Computed values

| formula | case | method | remark | quadrupole coupling C_Q of ⁶⁷Zn [MHz] |
|---|---|---|---|---|
| InGaZnO₄ (amorphous, quench rate = 3 K/ps) | Zn atom (bonded to 4 O at 1.95 to 2.06 Å), defect-free, melt-quenched sample 5 | LAK on r²SCAN geometries | such values missed their lab check; a learned potential made the glass; the sign means little, as η is near 1 | 13.8 |